First-principles data

At the r²SCAN level, MgZrIrIn (F-43m) (-3% uniaxial strain along [110]) shows a ρ_calc of 9.858 g/cm^3, a mean NN distance of 2.825 Å, a minimum first-shell distance around Ir of 2.819 Å, a distance from iridium to the furthest atom in its first coordination sphere of 2.881 Å and an average transverse strain of 1.135 %.
According to optB88-vdW, Ga₃InP₃As (P3m1, #156) has a computed band gap of 0.63 eV.
At the HSE level, AgAuF₆ (P312, #149) shows a computed direct band gap of 1.539 eV.
According to GGA-PBEsol, LuKSe₂ (P3̄m1, #164) (+2% biaxial strain in the (10-10) plane, other dimensions held) has an elastic strain energy of 6.358 meV/atom and an average in-plane stress (tensile positive) of 1.773 GPa.